According to DFT-PBEsol, W substituting for Ni at the Σ3 (112)[1-10] symmetric tilt grain boundary in CsCl-type NiAl (1.24 solute atoms per nm²) (remark: not checked against measurements) has a segregation energy at the most favourable site relative to the corresponding bulk NiAl site, negative if bound of -0.47 eV.